With HSE, we obtain for AlV$_{5}$ (C2/m) a bulk modulus of 187 GPa. With r²SCAN, we obtain for CdCoO$_{2}$ (P4/mmm) a bulk modulus of 163 GPa. With HISS, we obtain for Hf$_{4}$N$_{2}$O$_{5}$ (I4cm) a bulk modulus of 255 GPa. Calculations on Ba$_{6}$Bi$_{3}$O$_{2}$ (I4/mmm) with GGA-PBEsol yield a bulk modulus of 33 GPa. With GGA-PBEsol, we obtain for CoPd$_{7}$ (Fm$\bar{3}$m) a bulk modulus of 205 GPa. With HSE, we obtain for Ir$_{2}$MoTiY (I$\bar{4}$m2) a bulk modulus of 184 GPa. Calculations on GeBi2Sb2Se7 (P-3m1) with rVV10 yield a bulk modulus of 40 GPa. With GGA-PBEsol, we obtain for NbPd$_{2}$ (Immm) a bulk modulus of 222 GPa. With vdW-DF2, we obtain for Ca2Ta2O7 (Fd-3m) a bulk modulus of 144 GPa. With PET-OMat-S (machine-learned potential), we obtain for PtZn$_{3}$ (I4/mmm) a bulk modulus of 127 GPa. Calculations on AsCNbZr (P$\bar{3}$m1) (ordered P$\bar{3}$m1 structure with 15% unlike-atom pairs) with PET-MAD-S 1.6 (machine-learned potential) yield a bulk modulus of 169 GPa. Calculations on GaIn$_{6}$Sr$_{2}$ (P$\bar{3}$m1) (at the lattice parameters of Sr$_{2}$In$_{6}$Sn) with r²SCAN yield a bulk modulus of 33 GPa.